When a Ga atom (neighbours O at 1.81, 1.82, 1.89 and 1.90 Å; nearest metal In at 2.85 Å; 6.15 Å from the defect) at an O vacancy holding one H (charge 0; as H on metal; the missing O was bonded to 3 Ga; nearest metals Ga at 1.8 Å, Ga at 2.1 Å, Ga at 2.3 Å, Zn at 2.8 Å and Ga at 3.1 Å) in amorphous 1:4:1 indium-gallium-zinc oxide is calculated with HSE06 on r2SCAN geometries (remark: not checked against measurements; a learned potential made the glass; this method's Ga and In couplings were 30 to 70% too small in two measured radicals; the isotropic part lacks core polarization; this form is never the stable one in HSE06), the ⁶⁹Ga isotropic hyperfine coupling constant is 152 MHz, the smallest-magnitude ⁶⁹Ga A-tensor principal value is 148 MHz, the ⁶⁹Ga hyperfine tensor eigenvalue of second-largest magnitude is 148 MHz and the ⁶⁹Ga HFC tensor principal value of greatest magnitude is 160 MHz.

When a Ga atom (neighbours O at 1.80, 1.81 and 1.86 Å; nearest metal Ga at 2.62 Å; 1.92 Å from the defect) with the most spin in its sphere at an O vacancy holding one H (charge 0; as H on metal; the missing O was bonded to 2 Ga and 1 Zn; nearest metals Ga at 1.6 Å, Ga at 1.9 Å, Zn at 2.3 Å, Ga at 3.0 Å and Ga at 3.3 Å) in amorphous Ga-Zn-O with Ga:Zn = 5:1 is calculated with LAK on r2SCAN geometries (remark: not checked against measurements; a learned potential made the glass; the isotropic part lacks core polarization; this form is never the stable one in HSE06), the ⁶⁹Ga isotropic hyperfine coupling constant is 1472 MHz, the smallest-magnitude ⁶⁹Ga A-tensor principal value is 1397 MHz, the ⁶⁹Ga hyperfine tensor eigenvalue of second-largest magnitude is 1400 MHz and the ⁶⁹Ga HFC tensor principal value of greatest magnitude is 1619 MHz.

We ran LAK on r2SCAN geometries on a Ga atom (neighbours O at 1.86, 1.86, 1.97 and 2.01 Å; nearest metal Ga at 2.66 Å; 1.8 Å from the defect) at an O vacancy with one H 3.0 Å away (charge 0; as H on metal; the missing O was bonded to 3 Ga; the metals nearest to the vacant site are Ga at 1.2 Å, Ga at 1.8 Å, Ga at 2.5 Å, Ga at 3.1 Å and Ga at 3.2 Å) in a-Ga<sub>2</sub>O<sub>3</sub> (remark: not checked against measurements; a learned potential made the glass; the isotropic part lacks core polarization; this form is never the stable one in HSE06) and found that its ⁶⁹Ga isotropic hyperfine coupling constant is 352 MHz, its smallest-magnitude ⁶⁹Ga A-tensor principal value is 318 MHz, its ⁶⁹Ga hyperfine tensor eigenvalue of second-largest magnitude is 324 MHz and its ⁶⁹Ga HFC tensor principal value of greatest magnitude is 414 MHz.